HSE06 predicts that the Sn_Si–H_i pair in diamond cubic silicon in Fd-3m, #227 (charge 0, spin 1/2, about C3v symmetry, nucleus: Si with 4 Si at 2.35 to 2.36 Å, 3.95 Å from the atom with the most spin, mean of 3 alike) (remark: this charge is never the stable one; sensitive to the k-mesh) has a N↑ − N↓ in the atom's Voronoi cell of 0.024 electrons, an integrated s spin density inside the atomic PAW sphere of 0.001 electrons, a l = 1 component of the spin population in the atom's PAW sphere of 0.009 electrons and a d-projected spin magnetization within the atom's PAW sphere of 0.001 electrons.
r2SCAN on HSE06 geometries predicts that a P_N center in beta-silicon nitride (charge -1, spin 1/2, on the N site with 3 Si at a mean 1.74 Å, about C1 symmetry, nucleus: P with 3 Si at 2.08 to 2.18 Å, part of the defect, 2.18 Å from the atom with the most spin) (remark: this charge is never the stable one) has a N↑ − N↓ in the atom's Voronoi cell of 0.005 electrons.
r2SCAN on HSE06 geometries gives the C_O–N_O pair in quartz (silica) in P3221, #154 (charge 0, spin 1/2, about C1 symmetry, nucleus: C with 1 N at 1.45 Å and 2 Si at 1.86 to 1.87 Å, part of the defect and with the most spin) a N↑ − N↓ in the atom's Voronoi cell of 0.669 electrons.
PBEsol on HSE06 geometries predicts that the N_C–H_i pair in 4H-silicon carbide in P63mc, #186 (4H polytype, charge +1, spin 1/2, on the quasi-cubic site of C, about Cs symmetry, nucleus: Si with 4 C at 1.88 to 1.91 Å and 1 H at 2.00 Å, 2.0 Å from the atom with the most spin) (remark: this charge is never the stable one) has a N↑ − N↓ in the atom's Voronoi cell of 0.016 electrons.
PBEsol on HSE06 geometries predicts that a vacancy of O next to interstitial H in monoclinic HfO2 in P21/c (charge -2, spin 1/2, on the O site with 4 Hf at a mean 2.20 Å, about C1 symmetry, nucleus: Hf with 1 H at 1.96 Å and 6 O at 2.10 to 2.31 Å, 3.22 Å from the atom with the most spin) has a N↑ − N↓ in the atom's Voronoi cell of 0.143 electrons.